First-principles data

Within r²SCAN+rVV10, the reaction O-SiHMe2* + H2O → O-SiMe2(OH)* + H2 (co-reactant's ligand exchange; following O-H* + SiH2Me2 → O-SiHMe2* + H2; the grafted Si is bonded to one O of the surface) on amorphous SiO₂ with a surface OH concentration of 4.1 per nm² (1.45 nm² cell) (remark: this method missed its lab check on barriers; one patch of a glass that a learned potential made) is found to have an Ea from the adsorbed state of 1.21 eV, a TS energy vs. separated reactants of 0.69 eV and a ΔE‡_rev (adsorbed products) of 2.07 eV.
Within rev-vdW-DF2//r²SCAN+rVV10, the reaction SiCl2(g) + H* → SiHCl2* (insertion in a surface bond) at a surface Si atom on H-covered Si(001)-2×1, strained by −1.5% in its plane (2.29 nm² cell) (remark: not checked against measurements) is found to have an Ea from the adsorbed state of 0.62 eV, a TS energy vs. separated reactants of 0.11 eV, an activation energy of the reverse reaction of 1.82 eV and an overall energy barrier (largest rise from any state to a later one) of 0.62 eV.